{"compound": "Bi2O2Se", "space_group": "I4/mmm", "system": "(103) surface", "method": "r²SCAN+rVV10", "surface energy [J/m2]": 0.68}
{"compound": "(100) BeCdPb2As4 surface", "space_group": "I-42m", "method": "r²SCAN+rVV10", "surface energy [J/m2]": 0.66}
{"compound": "(10-13) hcp Hf surface", "method": "DFT-r2SCAN", "surface energy [J/m2]": 2.09}
{"compound": "TaTe3", "space_group": "Cmcm", "system": "(010) surface", "method": "r²SCAN+rVV10", "surface energy [J/m2]": 0.24}
{"compound": "(22-1) Cd2ZnTe3 surface", "space_group": "Cc", "method": "r²SCAN+rVV10", "surface energy [J/m2]": 0.49}
{"compound": "(30-1) BiFeO surface", "space_group": "P2/c", "method": "r²SCAN+rVV10", "surface energy [J/m2]": 0.59}
{"compound": "Mo3Sb7", "space_group": "Im-3m", "system": "(211) surface", "method": "DFT-r2SCAN", "surface energy [J/m2]": 0.93}
{"compound": "MgHg3S4", "space_group": "P-43m", "system": "(100) surface", "method": "DFT-r2SCAN", "surface energy [J/m2]": 0.22}
{"compound": "YNi4Cu8", "space_group": "I4/mmm", "system": "(321) surface, no spin", "method": "DFT-r2SCAN", "surface energy [J/m2]": 1.86}
{"compound": "(010) NaLaScSbO6 surface", "space_group": "Pc", "method": "DFT-r2SCAN", "surface energy [J/m2]": 1.35}
{"compound": "(001) Y2AlGe3 surface", "space_group": "Pnma", "method": "DFT-r2SCAN", "surface energy [J/m2]": 0.97}
{"compound": "BaY2ZnO5", "space_group": "Pnma", "system": "(100) surface", "method": "r²SCAN+rVV10", "surface energy [J/m2]": 1.41}
{"compound": "Dy2Cr2Fe12Al3", "space_group": "R-3m", "system": "(0001) surface", "method": "DFT-r2SCAN", "surface energy [J/m2]": 1.75}
{"compound": "(101) Ti2Mo2C3 surface", "space_group": "C2/m", "method": "DFT-PBEsol", "surface energy [J/m2]": 2.40}
{"compound": "PrScO3", "space_group": "Pnma", "system": "(121) surface", "method": "DFT-r2SCAN", "surface energy [J/m2]": 1.33}
{"compound": "(100) Ca3Ga4O9 surface", "space_group": "Cmm2", "method": "DFT-r2SCAN", "surface energy [J/m2]": 1.40}